Calculated properties

[r²SCAN+rVV10] a free-standing (111) film of 5 cation layers cut from polar orthorhombic (Pca21) ZrO2, polar axis c, with 3 HCl taken up on each face per 46 Å² cell (remark: not checked against measurements; it may have no barrier to the lower form; sensitive to the arrangement of H; only metastable; the k-mesh can miss a band edge): surface ionization energy at the positive end of the polarization = 5.99 eV, ionization potential of the negatively polarized surface = 8.00 eV, EA (positive polar face) = 3.58 eV, depth of the conduction band minimum below the vacuum level of the negative polar face = 5.59 eV, computed band-gap energy (counting any surface states) = 2.41 eV
[r²SCAN+rVV10] a free-standing (100) film of 6 cation layers cut from antipolar orthorhombic (Pbca) HfO2, indexed on a 10.0 × 5.2 × 5.0 Å cell, with 1 × (O replaced by 2 F) on each face per 26 Å² cell (remark: the same calculation in HSE06 missed its lab check; the k-mesh can miss a band edge): ionization energy from the bulk VBM averaged over both surfaces = 9.21 eV
[r²SCAN+rVV10] m-Hf0.5Zr0.5O2 (100) slab in vacuum (P21/c, 3 cation layers), bare, with alternating planes of hafnium and zirconium (remark: the same calculation in HSE06 missed its lab check; it may have no barrier to the lower form; only metastable; the k-mesh can miss a band edge): ionization energy (IE) from the bulk VBM to the higher of the two faces' vacuum levels = 7.98 eV, ionisation energy from the bulk band edge (face with the lower vacuum level) = 6.83 eV